Simulation summary

According to DFT-PBEsol, the band of the rock of CH3 bonded to C (mixed with the C-C stretch of CH3 bonded to C; the 2nd highest in wavenumber of 3 such; one mode per cell) at the reacting site after the step O-H* + SiMe3(OEt) → O-SiMe2(OEt)* + CH4 on low-cristobalite SiO2(101) (single-silanol coverage: 4.9 nm⁻²) (1.6 nm² per periodic cell) (remark: not checked against measurements; the product may have lower forms; rough, from few k-points) has a per-cell infrared absorption intensity summed over x and y in the surface plane of 18 km/mol.

According to DFT (r2SCAN), interstitial O in amorphous In-Zn-O with an In/Zn atomic ratio of 2/1 (charge -2, as an oxide ion, with O bonded to Zn at 1.90 Å, Zn at 1.98 Å, In at 2.19 Å, In at 2.25 Å) (remark: a learned potential made the glass) has a highest local vibrational mode frequency of the defect (harmonic, frozen host) of 558 cm-1 and a q_Bader of that O of -1.28 e.

At the DFT (r2SCAN) level, an O atom (bonded to 2 Ga and 1 Zn; 2.69 Å from the defect) at an O vacancy holding one H (charge +1; as H on metal; the missing O was bonded to 2 Ga and 1 Zn; nearest metals Ga at 1.6 Å, Zn at 2.3 Å, Ga at 2.8 Å, Ga at 2.8 Å and Ga at 3.2 Å) in amorphous Ga-Zn-O with Ga:Zn = 5:1 (remark: such values missed their lab check; a learned potential made the glass) shows a ¹⁷O C_Q of 4.80 MHz and an electric field gradient asymmetry parameter of 0.84.

According to HSE06 on r2SCAN geometries, ZnTe (F-43m) with 6.25% of the Zn atoms replaced by Cu (1.1×10²¹ cm⁻³) (periodically arranged neutral impurities, cell dimensions from r2SCAN+rVV10 for the undoped crystal, no spin-orbit interaction) (remark: not checked against measurements) has an E_VBM − EF of the pure host at equal hole concentration with a homogeneous compensating background charge of 0.260 eV.

According to r2SCAN+rVV10, a Cl atom (in AlCl2; bonded to Al; one of 2 alike) of the adsorbed product of the step Si-H* + AlCl3 → Si-AlCl2* + HCl on Si0.5Ge0.5(100)(2×1) surface with one hydrogen atom bonded to each end of every dimer (surface coverage 0.82 nm⁻²) (remark: one random arrangement of the alloy; the product may have lower forms) has a length of the Cl–Al bond of 2.09 Å and a height z (z = 0 at the top heavy atom of the adsorbate-free surface) of 3.5 Å.

According to DFT (r2SCAN), an In atom (neighbours O at 2.08, 2.19, 2.22, 2.23, 2.25 and 2.61 Å; nearest metal Ga at 3.09 Å; 3.42 Å from the defect) at an O vacancy with one H 2.7 Å away (charge 0; as H on metal; the missing O was bonded to 2 In and 2 Ga; the metals nearest to the vacant site are In at 1.9 Å, Ga at 2.1 Å, In at 2.2 Å, Ga at 2.5 Å and Ga at 3.6 Å) in amorphous In-Ga oxide (In:Ga = 2:1) (remark: not checked against measurements; a learned potential made the glass; this method's Ga and In couplings were 30 to 70% too small in two measured radicals; the isotropic part lacks core polarization; this form is never the stable one in HSE06) has a ¹¹⁵In Fermi contact hyperfine coupling of 65.7 MHz, a principal hyperfine parameter Aii of ¹¹⁵In (smallest in magnitude) of 63.8 MHz, a middle eigenvalue of the In-115 hyperfine matrix (ordered by magnitude) of 64.0 MHz and a principal ¹¹⁵In hyperfine coupling constant of greatest magnitude of 69.3 MHz.

According to DFT (r2SCAN), an O atom (bonded to 1 In and 2 Ga; 3.36 Å from the defect) at interstitial H (charge -1; as a hydroxyl; nearest metals Zn at 2.4 Å, Zn at 2.5 Å, In at 2.7 Å, In at 3.0 Å and Zn at 3.1 Å) in amorphous In-Ga-Zn oxide (In:Ga:Zn = 5:1:3) (remark: such values missed their lab check; a learned potential made the glass; it may ionize in a larger cell; metals trap two of the electrons, and in HSE06 such forms are almost never as stable as charge +1) has a ¹⁷O C_Q of 4.45 MHz and an electric field gradient asymmetry parameter of 0.89.

At the r2SCAN+rVV10 level, a surface O atom (bonded to Zn and Ga, and to Ta of the adsorbate; 0.6 Å below the adsorbate-free surface's top heavy atom) beside the adsorbed product of the step O-H* + Ta(NtBu)(NEt2)3 → O-Ta(NtBu)(NEt2)2* + HNEt2 on amorphous InGaZnO4 surface at a coverage of 6.9 OH per nm² (surface coverage 0.86 nm⁻²) (remark: one small patch, and a learned potential made the glass; the surface is metastable, as it has a lower form; the product may have lower forms) shows a length of the O–Zn bond of 1.88 Å, a length of the O–Ga bond of 1.93 Å and a surface–adsorbate O–Ta bond length of 2.08 Å.

According to PBEsol (partly with r2SCAN force constants) + T-matrix and Boltzmann transport, phosphorus-site chlorine in zinc-blende InP in F-43m, No. 216 (q = 0, Cl displaced into an interstitial–vacancy-like geometry, n_def = 1 × 10²⁰ cm⁻³) (remark: the same calculation in r2SCAN missed its lab check; rough, as an atom is too loosely held to be harmonic) has an average inverse relaxation time for phonon-defect scattering at 0.5 THz (force-constant change ΔK only) of 1.0 ns⁻¹, an average inverse relaxation time for phonon-defect scattering at 1 THz (force-constant change ΔK only) of 100 ns⁻¹, an average inverse relaxation time for phonon-defect scattering at 1.5 THz (force-constant change ΔK only) of 90 ns⁻¹, an average inverse relaxation time for phonon-defect scattering at 2 THz (force-constant change ΔK only) of 87 ns⁻¹ and an average inverse relaxation time for phonon-defect scattering at 3 THz (force-constant change ΔK only) of 67 ns⁻¹.

According to r2SCAN+rVV10, Ti diffusion along the coincidence interface of Cu(111) with two sheets of graphene (commensurate 12:13 surface cells, θ = 16.1°, ε(graphene) = -1.5%, -1.5%) (remark: the same calculation in r2SCAN missed its lab check; an idealized interface) has a segregation energy, E_seg, with respect to the most stable bulk site in Cu (negative for attraction) of -0.09 eV.

At the DFT (r2SCAN) level, Ga at the Mo(110)/TiN(111) coincidence interface with N-terminated TiN (1 solute per 0.98 nm², 14:13 surface unit cell match, twist angle 0.8°, TiN strain 0.2% and -2.7%) (remark: not checked against measurements; an idealized interface, with no sites tried inside the TiN; the fracture surfaces are metastable) shows an E_seg,FS (solute, bulk Mo substitutional site to Mo fracture surface, negative if bound) of -1.57 eV.

At the ωB97X-D3(BJ) level, the reactant-side complex along the gas-phase abstraction path from Ga(C2H5)3 + NH2 to Ga(C2H4)(C2H5)2 + NH3 (multiplicity = 2) shows a d(C–H) for the bond broken by the reaction of 1.10 Å, a carbon-hydrogen bond order from Mayer analysis for the bond that the reaction breaks of 0.96, a r_N–H (bond formed during the reaction) of 3.10 Å and a bond order (Mayer) of the N–H bond formed on going from reactants to products of 0.00.